Simulation summary

Compound & Case & Functional & Remark & Result \\
\hline
amorphous Ga2O3 & O atom (bonded to 3 Ga; 3.17 Å from the defect) at an O vacancy (charge 0; the missing O was bonded to 3 Ga; nearest metals Ga at 1.4 Å, Ga at 1.7 Å, Ga at 2.5 Å, Ga at 3.3 Å and Ga at 3.4 Å) & r2SCAN & such values missed their lab check; a learned potential made the glass & ¹⁷O quadrupolar coupling constant C_Q 5.62 MHz; EFG asymmetry parameter η 0.51 \\
a-InZnO (In:Zn = 5:1) & O atom (bonded to 3 In; 2.61 Å from the defect) at interstitial H (charge +1; as a hydroxyl; nearest metals In at 2.6 Å, In at 2.7 Å, In at 2.7 Å, In at 2.8 Å and In at 2.8 Å) & LAK on r2SCAN geometries & such values missed their lab check; a learned potential made the glass & ¹⁷O quadrupolar coupling constant C_Q 4.34 MHz \\
a-InGaO (In:Ga = 1:1) & O atom (bonded to 3 In and 1 Ga; 3.00 Å from the defect) at interstitial H (charge -1; as a hydroxyl; nearest metals In at 2.4 Å, Ga at 2.6 Å, In at 2.8 Å, Ga at 3.1 Å and Ga at 3.3 Å) & r2SCAN & such values missed their lab check; a learned potential made the glass; metals trap two of the electrons, and in HSE06 such forms are almost never as stable as charge +1 & ¹⁷O quadrupolar coupling constant C_Q -2.28 MHz; EFG asymmetry parameter η 0.48 \\
a-GaZnO (Ga:Zn = 1:5) & O atom (bonded to 5 Zn; 2.42 Å from the defect) at an O vacancy holding one H (charge +1; as H on metal; the missing O was bonded to 4 Zn; nearest metals Zn at 1.9 Å, Zn at 2.0 Å, Zn at 2.0 Å, Zn at 2.4 Å and Zn at 3.1 Å) & HSE06 on r2SCAN geometries & such values missed their lab check; a learned potential made the glass & ¹⁷O quadrupolar coupling constant C_Q 1.59 MHz \\